We ran optB88-vdW//rev-vdW-DF2 on adsorbed atomic aluminum on Al/Sc-terminated Al3Sc(111) (simulation cell of 1.16 nm² in the surface plane) (remark: not checked against measurements) and found that its average formation energy per adsorbed species at 0.9 per square nanometre, referred to solid aluminum is -0.02 eV, its average formation energy per adsorbed species at 13.8 per square nanometre, referred to solid aluminum is -0.09 eV and its average formation energy per adsorbed species at 16.4 per square nanometre, referred to solid aluminum is -0.04 eV.
We ran RPBE//rev-vdW-DF2 on SiCl adsorbed on Rh(111) (simulation cell of 1.01 nm² in the surface plane) and found that its mean formation energy per adsorbate at 7.9 per nm², referenced to SiH4(g), HCl(g) and H2(g) is -2.11 eV, its mean formation energy per adsorbate at 8.9 per nm², referenced to SiH4(g), HCl(g) and H2(g) is -1.91 eV and its mean formation energy per adsorbate at 9.9 per nm², referenced to SiH4(g), HCl(g) and H2(g) is -1.61 eV.
When NH/RuSi(110), CsCl-type, Ru/Si-terminated surface (simulation cell of 0.97 nm² in the surface plane) is calculated with rev-vdW-DF2 (remark: not checked against measurements; the surface itself rearranges), the E_f per adsorbate at 10.3 nm⁻² (average, referenced to NH3(g) and H2(g)) is -0.06 eV, the E_f per adsorbate at 12.3 nm⁻² (average, referenced to NH3(g) and H2(g)) is 0.04 eV, the E_f per adsorbate at 14.4 nm⁻² (average, referenced to NH3(g) and H2(g)) is 0.21 eV and the E_f per adsorbate at 16.5 nm⁻² (average, referenced to NH3(g) and H2(g)) is 0.36 eV.
We ran r²SCAN+rVV10//rev-vdW-DF2 on an atomic O overlayer on the mixed Sc/Si termination of ScSi(010) (axis convention c < a < b) (simulation cell of 1.16 nm² in the surface plane) (remark: not checked against measurements; the surface itself rearranges; at best metastable in rev-vdW-DF2; the program warned about an electronic state; may be far too high, as forms that rebuild the surface were set aside) and found that its ΔE_f per adsorbate at 16.3 nm^-2 vs. O2(g), mean is -4.29 eV.
We ran r²SCAN+rVV10//rev-vdW-DF2 on atomic hydrogen adsorbed as a layer on Ni/Si-terminated NiSi(111) (simulation cell of 1.16 nm² in the surface plane) (remark: not checked against measurements) and found that its ΔE_f per adsorbate at 0.9 nm^-2 vs. H2(g), mean is -0.74 eV, its ΔE_f per adsorbate at 2.6 nm^-2 vs. H2(g), mean is -0.74 eV, its ΔE_f per adsorbate at 5.2 nm^-2 vs. H2(g), mean is -0.54 eV, its ΔE_f per adsorbate at 7.8 nm^-2 vs. H2(g), mean is -0.37 eV, its ΔE_f per adsorbate at 13.0 nm^-2 vs. H2(g), mean is -0.28 eV and its ΔE_f per adsorbate at 15.5 nm^-2 vs. H2(g), mean is -0.22 eV.
We ran r²SCAN+rVV10//rev-vdW-DF2 on an adlayer of CN on N-terminated ε-TaN(10-11) (1.12 nm² cell) (remark: not checked against measurements; at best metastable in rev-vdW-DF2; a forced packing, past saturation; lies above a mixture of thinner and denser layers in rev-vdW-DF2) and found that its mean formation energy per adsorbate at 11.6 per nm², referenced to CH4(g), NH3(g) and H2(g) is 2.94 eV.
We ran rev-vdW-DF2 on atomic Si adsorbed on Si-terminated CoSi2(111) (simulation cell of 1.12 nm² in the surface plane) (remark: not checked against measurements) and found that its E_f per adsorbate at 0.9 nm⁻² (average, referenced to SiH4(g) and H2(g)) is -0.27 eV, its E_f per adsorbate at 16.1 nm⁻² (average, referenced to SiH4(g) and H2(g)) is -0.33 eV and its E_f per adsorbate at 21.5 nm⁻² (average, referenced to SiH4(g) and H2(g)) is 0.15 eV.
We ran rev-vdW-DF2 on H-adsorbed PtSi(011) (Si termination, axis order b < a < c) (simulation cell of 1.58 nm² in the surface plane) (remark: not checked against measurements; the surface itself rearranges) and found that its ΔE_f per adsorbate at 15.2 nm^-2 vs. H2(g), mean is -0.08 eV, its ΔE_f per adsorbate at 17.7 nm^-2 vs. H2(g), mean is 0.01 eV, its ΔE_f per adsorbate at 20.3 nm^-2 vs. H2(g), mean is 0.08 eV and its ΔE_f per adsorbate at 23.4 nm^-2 vs. H2(g), mean is 0.18 eV.
When an adsorbed CH3C layer on the Si-terminated (210) surface of HfSi (lattice constants b < c < a) (simulation cell of 1.07 nm² in the surface plane) is calculated with optB88-vdW//rev-vdW-DF2 (remark: not checked against measurements), the E_f per adsorbate at 0.9 nm⁻² (average, referenced to CH4(g) and H2(g)) is 1.64 eV, the E_f per adsorbate at 1.9 nm⁻² (average, referenced to CH4(g) and H2(g)) is 1.60 eV, the E_f per adsorbate at 3.7 nm⁻² (average, referenced to CH4(g) and H2(g)) is 1.61 eV, the E_f per adsorbate at 5.6 nm⁻² (average, referenced to CH4(g) and H2(g)) is 1.79 eV, the E_f per adsorbate at 6.5 nm⁻² (average, referenced to CH4(g) and H2(g)) is 1.86 eV and the E_f per adsorbate at 7.5 nm⁻² (average, referenced to CH4(g) and H2(g)) is 1.94 eV.
When (CH3)3CN/t-WSi2(112), Si-terminated surface (simulation cell of 1.66 nm² in the surface plane) is calculated with rev-vdW-DF2 (remark: not checked against measurements; the surface itself rearranges; a forced packing, past saturation), the mean formation energy per adsorbate at 4.8 per nm², referenced to CH4(g), NH3(g) and H2(g) is 3.12 eV.
We ran r²SCAN+rVV10//rev-vdW-DF2 on an adlayer of N(CH3)2 on Si-terminated tetragonal MoSi2(112) (1.24 nm² cell) (remark: not checked against measurements; the surface itself rearranges; a forced packing, past saturation) and found that its mean formation energy per adsorbate at 7.3 per nm², referenced to CH4(g), NH3(g) and H2(g) is 2.08 eV.
We ran r²SCAN+rVV10//rev-vdW-DF2 on atomic Si adsorbed on Si-terminated TaSi2(10-12) (simulation cell of 1.53 nm² in the surface plane) (remark: not checked against measurements; the surface itself rearranges) and found that its E_f per adsorbate at 11.8 nm⁻² (average, referenced to SiH4(g) and H2(g)) is -0.11 eV.
When an adlayer of dmap on Al/Ni-terminated NiAl(110) (1.64 nm² cell, dmap: 1-dimethylamino-2-propoxide) is calculated with r²SCAN+rVV10//rev-vdW-DF2 (remark: not checked against measurements; the surface itself rearranges; at best metastable in rev-vdW-DF2; a forced packing, past saturation), the average formation energy ΔE_form per adsorbed species at 4.9 adsorbates/nm², with gaseous CH4, H2O, NH3 and H2 as references is 4.82 eV.
We ran optB88-vdW//rev-vdW-DF2 on an adlayer of MeCp on Hf/N-terminated HfN(100) (simulation cell of 1.54 nm² in the surface plane) (remark: not checked against measurements) and found that its E_f per adsorbate at 0.6 nm⁻² (average, referenced to CH4(g) and H2(g)) is 4.33 eV, its E_f per adsorbate at 1.3 nm⁻² (average, referenced to CH4(g) and H2(g)) is 4.38 eV, its E_f per adsorbate at 1.9 nm⁻² (average, referenced to CH4(g) and H2(g)) is 4.35 eV, its E_f per adsorbate at 2.6 nm⁻² (average, referenced to CH4(g) and H2(g)) is 4.37 eV and its E_f per adsorbate at 3.2 nm⁻² (average, referenced to CH4(g) and H2(g)) is 4.74 eV.
When an adlayer of NH on Al-terminated γ-TiAl(110) (1.37 nm² cell) is calculated with optB88-vdW//rev-vdW-DF2 (remark: not checked against measurements; the surface itself rearranges), the E_f per adsorbate at 13.1 nm⁻² (average, referenced to NH3(g) and H2(g)) is -0.99 eV and the E_f per adsorbate at 17.5 nm⁻² (average, referenced to NH3(g) and H2(g)) is -0.86 eV.
When CN(ads) on δ-Ni2Si(100), Ni termination, axes chosen so that b < a < c (simulation cell of 1.05 nm² in the surface plane) is calculated with rev-vdW-DF2 (remark: not checked against measurements; the surface itself rearranges; at best metastable in rev-vdW-DF2; may be far too high, as forms that rebuild the surface were set aside), the mean formation energy per adsorbate at 11.5 per nm², referenced to CH4(g), NH3(g) and H2(g) is 3.17 eV.
When CH adlayer on Si-terminated Mo5Si3(110) (simulation cell of 1.01 nm² in the surface plane) is calculated with rev-vdW-DF2 (remark: not checked against measurements), the E_f per adsorbate at 1.0 nm⁻² (average, referenced to CH4(g) and H2(g)) is 0.95 eV, the E_f per adsorbate at 4.0 nm⁻² (average, referenced to CH4(g) and H2(g)) is 0.99 eV, the E_f per adsorbate at 6.0 nm⁻² (average, referenced to CH4(g) and H2(g)) is 1.02 eV and the E_f per adsorbate at 8.0 nm⁻² (average, referenced to CH4(g) and H2(g)) is 1.19 eV.
When an adlayer of acac on Si-terminated MnP-type RhSi(011) (axes b < a < c) (1.58 nm² cell, acac: acetylacetonate) is calculated with rev-vdW-DF2 (remark: not checked against measurements; the surface itself rearranges), the mean formation energy per adsorbate at 5.1 per nm², referenced to CH4(g), H2O(g) and H2(g) is 4.63 eV.
We ran RPBE//rev-vdW-DF2 on Me-amd-covered Ru(0001) (1.02 nm² cell, Me-amd: N,N'-dimethylacetamidinate) (remark: not checked against measurements) and found that its mean formation energy per adsorbate at 1.0 per nm², referenced to CH4(g), NH3(g) and H2(g) is 4.89 eV, its mean formation energy per adsorbate at 2.0 per nm², referenced to CH4(g), NH3(g) and H2(g) is 5.15 eV, its mean formation energy per adsorbate at 2.9 per nm², referenced to CH4(g), NH3(g) and H2(g) is 5.38 eV and its mean formation energy per adsorbate at 3.9 per nm², referenced to CH4(g), NH3(g) and H2(g) is 5.95 eV.
When CH3O/IrSi(011), Si-terminated (axes b < a < c) (simulation cell of 1.57 nm² in the surface plane) is calculated with RPBE//rev-vdW-DF2 (remark: not checked against measurements; the surface itself rearranges; may be far too high, as forms that rebuild the surface were set aside), the mean formation energy per adsorbate at 12.7 per nm², referenced to CH4(g), H2O(g) and H2(g) is 2.03 eV.
When CH3CH(CH3)O adlayer on Al-terminated Al3Ti(110) (simulation cell of 1.4 nm² in the surface plane) is calculated with optB88-vdW//rev-vdW-DF2 (remark: not checked against measurements; the surface itself rearranges; at best metastable in rev-vdW-DF2; may be far too high, as forms that rebuild the surface were set aside), the mean formation energy per adsorbate at 7.1 per nm², referenced to CH4(g), H2O(g) and H2(g) is 1.51 eV.
We ran optB88-vdW//rev-vdW-DF2 on atomic nitrogen adsorbed as a layer on Si-terminated NbSi2(10-12) (simulation cell of 1.53 nm² in the surface plane) (remark: not checked against measurements; the surface itself rearranges; at best metastable in rev-vdW-DF2; may be far too high, as forms that rebuild the surface were set aside) and found that its ΔE_f per adsorbate at 14.3 nm^-2 vs. N2(g), mean is -0.76 eV and its ΔE_f per adsorbate at 15.0 nm^-2 vs. N2(g), mean is -0.70 eV.
We ran optB88-vdW//rev-vdW-DF2 on a layer of atomically adsorbed zirconium on the Si termination of ZrSi2(021) (axis convention c < a < b) (simulation cell of 0.92 nm² in the surface plane) (remark: not checked against measurements) and found that its average formation energy per adsorbed species at 1.1 per square nanometre, referred to solid zirconium is -0.37 eV and its average formation energy per adsorbed species at 9.8 per square nanometre, referred to solid zirconium is -0.22 eV.
When CH2CHCH2 adlayer on Si-terminated NiSi2(111) (simulation cell of 1.15 nm² in the surface plane) is calculated with rev-vdW-DF2 (remark: not checked against measurements), the E_f per adsorbate at 0.9 nm⁻² (average, referenced to CH4(g) and H2(g)) is 2.26 eV, the E_f per adsorbate at 1.7 nm⁻² (average, referenced to CH4(g) and H2(g)) is 2.32 eV and the E_f per adsorbate at 7.8 nm⁻² (average, referenced to CH4(g) and H2(g)) is 2.90 eV.
When SiH3 adsorbed on Cu(111) (simulation cell of 0.9 nm² in the surface plane) is calculated with rev-vdW-DF2, the E_f per adsorbate at 1.1 nm⁻² (average, referenced to SiH4(g) and H2(g)) is -0.54 eV, the E_f per adsorbate at 2.2 nm⁻² (average, referenced to SiH4(g) and H2(g)) is -0.55 eV, the E_f per adsorbate at 3.3 nm⁻² (average, referenced to SiH4(g) and H2(g)) is -0.57 eV, the E_f per adsorbate at 4.4 nm⁻² (average, referenced to SiH4(g) and H2(g)) is -0.59 eV, the E_f per adsorbate at 5.5 nm⁻² (average, referenced to SiH4(g) and H2(g)) is -0.55 eV and the E_f per adsorbate at 6.7 nm⁻² (average, referenced to SiH4(g) and H2(g)) is -0.41 eV.
We ran optB88-vdW//rev-vdW-DF2 on atomic fluorine adsorbed as a layer on N/Ti-terminated TiN(100) (simulation cell of 1.07 nm² in the surface plane) (remark: not checked against measurements) and found that its ΔE_f per adsorbate at 0.9 nm^-2 vs. F2(g), mean is -4.45 eV, its ΔE_f per adsorbate at 3.7 nm^-2 vs. F2(g), mean is -4.36 eV, its ΔE_f per adsorbate at 5.6 nm^-2 vs. F2(g), mean is -4.29 eV, its ΔE_f per adsorbate at 7.5 nm^-2 vs. F2(g), mean is -4.20 eV, its ΔE_f per adsorbate at 9.3 nm^-2 vs. F2(g), mean is -4.14 eV and its ΔE_f per adsorbate at 11.2 nm^-2 vs. F2(g), mean is -4.11 eV.
We ran optB88-vdW//rev-vdW-DF2 on C2H5 adsorbed on Co(0001) (simulation cell of 0.85 nm² in the surface plane) (remark: not checked against measurements) and found that its E_f per adsorbate at 9.4 nm⁻² (average, referenced to CH4(g) and H2(g)) is 1.83 eV.
We ran RPBE//rev-vdW-DF2 on SiF/CoSi(100), Co/Si-terminated surface (simulation cell of 1.17 nm² in the surface plane) (remark: not checked against measurements; lies above a mixture of thinner and denser layers in rev-vdW-DF2) and found that its mean formation energy per adsorbate at 13.7 per nm², referenced to HF(g), SiH4(g) and H2(g) is -0.79 eV.
When a layer of adsorbed C5H5 on a W(110) slab (simulation cell of 1.78 nm² in the surface plane) is calculated with r²SCAN+rVV10//rev-vdW-DF2 (remark: not checked against measurements), the E_f per adsorbate at 3.9 nm⁻² (average, referenced to CH4(g) and H2(g)) is 4.57 eV.
When an atomic H adlayer on Si-terminated C49-TiSi2(021) (a < c < b) (simulation cell of 1.36 nm² in the surface plane) is calculated with rev-vdW-DF2 (remark: not checked against measurements), the ΔE_f per adsorbate at 18.4 nm^-2 vs. H2(g), mean is -0.16 eV.
When an adlayer of atomic C on Ir(211) (1.09 nm² cell) is calculated with RPBE//rev-vdW-DF2 (remark: the surface itself rearranges; may be far too high, as forms that rebuild the surface were set aside), the E_f per adsorbate at 11.0 nm⁻² (average, referenced to CH4(g) and H2(g)) is 2.16 eV and the E_f per adsorbate at 14.6 nm⁻² (average, referenced to CH4(g) and H2(g)) is 2.47 eV.
When an adlayer of acac on Al-terminated θ-CuAl2(001) (1.46 nm² cell, acac: acetylacetonate) is calculated with optB88-vdW//rev-vdW-DF2 (remark: not checked against measurements; the surface itself rearranges; lies above a mixture of thinner and denser layers in rev-vdW-DF2), the mean formation energy per adsorbate at 2.1 per nm², referenced to CH4(g), H2O(g) and H2(g) is 2.11 eV.